Calculated properties

r²SCAN predicts that intermetallic Mo$_2$Ru$_4$CuAl (R$\bar{3}$m) has a DOS within ~0.2 eV of E$_F$ of 0.227 states/eV per atom. MS1 predicts that intermetallic CaCd$_3$ (Pm$\bar{3}$m) has a DOS within ~0.2 eV of E$_F$ of 0.545 states/eV per atom and an average band velocity magnitude at E$_F$ of 8.608 10⁵ m/s. TM predicts that intermetallic Ba$_2$AuCu (R3m) (-1.2% uniaxial strain along [1-100]) has a DOS within ~0.2 eV of E$_F$ of 0.708 states/eV per atom and an average band velocity magnitude at E$_F$ of 3.354 10⁵ m/s. rVV10 predicts that Sn$_3$S$_5$Te (P3m1) (on the lattice of Zr3S5Te) has a DOS within ~0.2 eV of E$_F$ of 0.272 states/eV per atom. rVV10 predicts that TaPt2SSe5 (P3m1) (-1.6% biaxial strain in the (0001) plane) has a DOS within ~0.2 eV of E$_F$ of 0.280 states/eV per atom, an E$_{strain}$ of 5.043 meV atom⁻¹ and a mean biaxial stress (tension positive) of -2.370 GPa. MS-PBEl predicts that C54 titanium digermanide (Fddd) (-1% biaxial strain in the (100) plane) has a DOS within ~0.2 eV of E$_F$ of 0.337 states/eV per atom, an E$_{strain}$ of 3.156 meV atom⁻¹ and a mean biaxial stress (tension positive) of -3.255 GPa. PBEsol predicts that LaSnSbSe$_6$ (P312) has a DOS within ~0.2 eV of E$_F$ of 0.294 states/eV per atom, an arithmetic mean of the Voigt and Reuss shear moduli of 11.53 GPa, a VRH-averaged elastic modulus E of 32.21 GPa, a single-crystal elastic constant C11 of 77.54 GPa, a single-crystal elastic constant C12 of 53.77 GPa and a single-crystal elastic constant C13 of 37.88 GPa. LDA gives intermetallic AuGa (Pnma) (remark: doubtful) a DOS within ~0.2 eV of E$_F$ of 0.229 states/eV per atom. HISS predicts that intermetallic Ti$_2$Al$_3$ (C2/m) has a DOS within ~0.2 eV of E$_F$ of 0.523 states/eV per atom. LDA gives the copper silicide Cu$_2$Si (P$\bar{6}$2m) a DOS within ~0.2 eV of E$_F$ of 0.213 states/eV per atom. HSE06 predicts that intermetallic AgSn (Pmma) (on the lattice of AgAl) has a DOS within ~0.2 eV of E$_F$ of 0.318 states/eV per atom and an average band velocity magnitude at E$_F$ of 10.49 10⁵ m/s. r²SCAN gives intermetallic La$_2$Au$_3$Cu (Pmm2) a DOS within ~0.2 eV of E$_F$ of 0.672 states/eV per atom, a polarization-averaged intraband plasma energy of 4.667 eV and a (ρλ)_avg over directions of 13.42 10⁻¹⁶ Ω m².